formula & symmetry & system & method & remark & result \\
\hline
VMoB4 & Pmmm & - & PBEsol & - & density of states within about 0.4 eV of the Fermi level 0.446 states/eV per atom \\
WTi3C4 & R-3m & zirconium substituting for titanium (site 2 of 2), sublattice concentration 1/12 & r²SCAN+SOC & - & density of states within about 0.4 eV of the Fermi level 0.259 states/eV per atom \\
hexagonal lutetium disilicide & - & - & optB88-vdW & - & density of states within about 0.4 eV of the Fermi level 0.481 states/eV per atom \\
Au & Fm-3m & - & PBE & doubtful & density of states within about 0.4 eV of the Fermi level 0.331 states/eV per atom \\
Y3Pd4 & R-3 & neutral yttrium-on-palladium antisite defect (site 2 of 3), simulation box of 28 atoms & BLYP & - & density of states within about 0.4 eV of the Fermi level 0.593 states/eV per atom \\
Ta3NbC4 & Cmmm & chlorine substituting for carbon (next to 1 Nb and 5 Ta), sublattice concentration 1/16 & PBE & - & density of states within about 0.4 eV of the Fermi level 0.356 states/eV per atom \\
Hf2CoCu & P4/mmm & neutral Hf-on-Co antisite, 32-atom cell & r2SCAN & - & density of states within about 0.4 eV of the Fermi level 0.783 states/eV per atom; spin polarisation near the Fermi level 9.01 %; net spin moment of the cell 5.742 μB; largest spin moment on one atom 1.370 μB \\
Sn2SiGe3 & P3m1 & neutral oxygen interstitial defect, simulation box of 24 atoms & PBE & - & density of states within about 0.4 eV of the Fermi level 0.060 states/eV per atom \\
Ti3CN2 & P-3m1 & neutral native carbon interstitial, simulation box of 24 atoms & PBEsol & - & density of states within about 0.4 eV of the Fermi level 0.359 states/eV per atom \\
Si5C & C2/m & - & LDA & - & density of states within about 0.4 eV of the Fermi level 0.112 states/eV per atom \\
Ag3O4 & P21/c & neutral O interstitial, 28-atom cell & PBEsol & - & density of states within about 0.4 eV of the Fermi level 0.373 states/eV per atom \\
Nb2CS2 & - & free-standing 2D crystal & PBEsol & - & density of states within about 0.4 eV of the Fermi level 0.286 states/eV per atom \\
CsTaTe3 & P63/mmc & rubidium substituting for cesium, sublattice concentration 1/6 & PBEsol & doubtful: the cells may differ in a second way, such as a distortion that only some of them made, so their differences needn't come from the stated change & density of states within about 0.4 eV of the Fermi level 0.395 states/eV per atom \\
TaNb3N4 & Cm & neutral N vacancy (next to 4 Nb and 2 Ta), 24-atom cell & PBEsol & - & density of states within about 0.4 eV of the Fermi level 0.272 states/eV per atom \\
AuHg3O2 & Pmma & - & LDA & - & density of states within about 0.4 eV of the Fermi level 0.341 states/eV per atom \\
TiMoCN & P3m1 & - & r2SCAN & - & density of states within about 0.4 eV of the Fermi level 0.473 states/eV per atom \\